We ran transition-state theory on optB88-vdW//r²SCAN+rVV10 on the reaction Si(nPr)(OMe)3 → Si(nPr)(OMe)2* + OMe* (Si(nPr)(OMe)3 = trimethoxy(propyl)silane) on W(110) (clean surface) (lateral cell area 1.13 nm², under 10 Pa of gas) (remark: r2SCAN+rVV10 missed its lab check on sticking probabilities; the adsorbed molecule has a nearly broken bond) and found that its Arrhenius activation energy of the reaction from the adsorbed state at 250 °C is 0.09 eV and its base-10 logarithm of the unimolecular rate constant from the adsorbed state in s⁻¹ at 250 °C is 12.7. When an isolated pair of neutral Na and Lu atoms (lowest electronic state found, the interaction energy over the bare nuclei's repulsion) is calculated with scalar-relativistic r²SCAN (remark: not checked against measurements), the φ(r = 0.25 Å) is 0.166, the φ(r = 0.3 Å) is 0.128, the φ(r = 0.35 Å) is 0.0987, the φ(r = 0.4 Å) is 0.0776, the φ(r = 0.45 Å) is 0.0622 and the φ(r = 0.5 Å) is 0.0503. We ran PBE0-D3(BJ)//ωB97X-D3(BJ) on the gas-phase ion-pair dissociation e⁻ + XeF4 → XeF3⁺ + F⁻ + e⁻ (remark: not checked against measurements) and found that its thermochemical onset at 0 K is 9.84 eV. When platinum diffusing interstitially in β-Ga2O3 (C2/m) (path: the lowest for long-range travel along one line, charge +2) is calculated with DFT (r2SCAN) (remark: a rival form or path lies close; not checked against measurements), the ΔP_min, lowest principal value of the transition-state elastic dipole tensor less the orientational average of the ground-state one (P > 0 for expansion) is -8.4 eV, the intermediate principal component of the activation elastic dipole, saddle point minus orientation-averaged ground state (positive if it expands the crystal) is 2.9 eV and the highest principal value of the activation elastic dipole tensor (saddle point minus orientation-averaged ground state, positive for expansion) is 8.1 eV. When O-site vacancy in amorphous quaternary In–Ga–Zn–O, In:Ga:Zn = 1:1:2 (number of atoms: 162, sample index: 8) is calculated with DFT (r2SCAN) (remark: a learned potential made the glass; not checked against measurements), the mean energy over all O sites relative to the most stable form found, charge +2, each only locally relaxed is 1.69 eV and the standard deviation of the energy among all O sites at charge state +2 after local relaxation only is 0.71 eV. When an isolated pair of neutral O and Ni atoms (lowest electronic state found, relative to the separate atoms) is calculated with scalar-relativistic MP2 (remark: not checked against measurements), the potential energy of interaction with the atoms 0.4 Å apart is 883.3 eV, the potential energy of interaction with the atoms 0.45 Å apart is 610.2 eV, the potential energy of interaction with the atoms 0.5 Å apart is 427.4 eV, the potential energy of interaction with the atoms 0.6 Å apart is 220.8 eV, the potential energy of interaction with the atoms 0.7 Å apart is 121.4 eV and the potential energy of interaction with the atoms 0.8 Å apart is 69.26 eV. We ran optB88-vdW//rev-vdW-DF2 on AlF3 on the (110) surface of molybdenum (remark: the same calculation in rev-vdW-DF2 missed its lab check) and found that its E_ads (negative if bound) is -1.98 eV and its formation energy E_f with respect to solid aluminum and gaseous HF and H2 is -6.05 eV. We ran ωB97M-V//r²SCAN+rVV10 on the reaction MoCl5 → MoCl4* + Cl* (with one of the surface's O pulled off it and onto the Mo in the product's settled form) on amorphous Ta2O5 with 4.7 OH per nm² (1.27 nm² cell) (remark: not checked against measurements; one patch of a glass that a learned potential made; other bonds change too; the slab has a lower form) and found that its energy of the adsorbed products relative to the separated reactants, with surface annealing is -3.10 eV. We ran HSE06 on r²SCAN geometries on an O atom (bonded to 1 In and 2 Ga; 3.11 Å from the defect) at an O vacancy (charge 0; the missing O was bonded to 2 In, 1 Ga and 1 Zn; nearest metals Ga at 1.5 Å, Zn at 2.2 Å, In at 2.3 Å, In at 2.8 Å and Ga at 3.3 Å) in amorphous InGaZnO4 generated with a cooling rate of 270 K/ps (remark: such values missed their lab check; a learned potential made the glass) and found that its ¹⁷O QCC (C_Q) is 4.90 MHz. When one impact of a neutral 50 eV Ar atom on Cl-Si(100)(2×1) with one Si-Cl bond on each dimer atom (incident at 55° from the normal, on a line that passes 1.76 Å from Cl 1.9 Å above the top and 0.50 Å from Cl 1.9 Å above the top, slab at 0 K, at the moment of the greatest force on the projectile) is calculated with r²SCAN+rVV10 on r²SCAN geometries (remark: not checked against measurements; one trajectory, not a mean), the potential energy relative to the slab at rest and the projectile at infinity is 21.47 eV. When the aqueous cleavage of the Si-N bond of Si(NH2)-NH at a corner of the cage Si4(NH)6, whose other corners bear H (a cluster model of silicon nitride) by acid hydrolysis with H3O⁺ (3 additional explicit water molecules, 1 M etchant, associative mechanism) is calculated with LC-ωPBE-D3(BJ)/SMD//B3LYP-D4 (remark: this method missed its lab check), the Gibbs energy change ΔG for forming the prereaction complex from the separated reactants at 25 °C is -26.5 kJ/mol, the free energy of the Si–O bond-forming transition state TS1 relative to the isolated reactants at 25 °C is -7.2 kJ/mol, the Gibbs energy of the addition intermediate at 25 °C measured from the isolated reactants is -21.4 kJ/mol, the ΔG(isolated reactants → transition state 2) for cleavage of the Si–N bond at 25 °C is -14.1 kJ/mol and the relative Gibbs energy of the post-reaction complex (25 °C, separated reactants as zero) is -149.3 kJ/mol. When the gas-phase dissociative ionization e⁻ + In(EtCp)Me → InMe⁺ + EtCp + 2 e⁻ is calculated with PBE0-D3(BJ)//ωB97X-D3(BJ) (remark: not checked against measurements), the thermochemical onset at 0 K is 8.43 eV.